Calculated properties

La2Ir3Pd2B4 [Fmmm] | r2SCAN meta-GGA | nearest neighbours (Ir–B): 2.13 Å | nearest neighbours (Pd–B): 2.29 Å | nearest neighbours (La–B): 2.93 Å
Sr11LaFe6Mo6O36 [P1] | r2SCAN+U | nearest neighbours (Mo–O): 1.88 Å | nearest neighbours (Fe–O): 1.92 Å | nearest neighbours (La–O): 2.46 Å | nearest neighbours (Sr–O): 2.50 Å